Calculated properties

Q: What does rev-vdW-DF2 give for a vertical heterostructure of one PtS2 monolayer on one polar α-In2Se3-type Al2Te3 monolayer (2×2 on √3×√3 cells, rotated by 30°, the polar layer strained to fit, the polar layer's dipole towards PtS2, which lies on its fourfold side) (remark: not checked against measurements; rough, as the gap is nearly or fully closed)?
A: The conduction band offset (PtS2's edge minus the polar layer's) is -0.938 eV and the conduction band edge of PtS2 relative to the vacuum below the polar layer is -5.693 eV.